Calculated properties

| crystal | symmetry | theory | strongest infrared line [cm-1] | strongest infrared line's intensity [km/mol] | total infrared intensity [km/mol] | highest polar longitudinal frequency [cm-1] |
|---|---|---|---|---|---|---|
| SrLa2Cu2O6 | I4/mmm | r²SCAN and HSE06 | 614 | 1837 | 7924 | 683 |
| orthorhombic Cd3MgTe4 | Amm2, #38 | r²SCAN+rVV10 and r²SCAN | 141 | 230 | 1238 | 267 |
| AlPS4 | I-4 | r2SCAN | 442 | 1041 | 2670 | 580 |
| tetragonal O9SrV4 | P4/n, #85 | PBEsol+U | 544 | 5057 | 8954 | 1061 |
| Ag2SiTe3 | Cc | r²SCAN+rVV10 and r²SCAN | 263 | 276 | 937 | 382 |
| MgCdTe2 | I-42d | r²SCAN+rVV10 and r²SCAN | 249 | 360 | 758 | 273 |
| orthorhombic CaCuSe3Y | Cmcm, #63 | r2SCAN | 167 | 596 | 1738 | 243 |
| tetragonal AsBaFMn | P4/nmm, #129 | PBEsol+U | 192 | 364 | 1099 | 337 |